According to HSE06+SOC, negative charge carriers (e⁻) in AgAlP₂Se₆ in No. 5 has a thermopower S with 1e+18 carriers/cm³ at 900 K of -525 μV K⁻¹, a thermopower S with 1e+19 carriers/cm³ at 900 K of -334 μV K⁻¹, a thermopower S with 1e+20 carriers/cm³ at 900 K of -186 μV K⁻¹ and a thermopower S with 1e+21 carriers/cm³ at 900 K of -115 μV K⁻¹. According to r2SCAN+SOC, negative charge carriers (e⁻) in Zn₂Sn₃O₈ in No. 12 has a thermopower S with 1e+18 carriers/cm³ at 900 K of -458 μV K⁻¹, a thermopower S with 1e+19 carriers/cm³ at 900 K of -265 μV K⁻¹ and a thermopower S with 1e+20 carriers/cm³ at 900 K of -103 μV K⁻¹.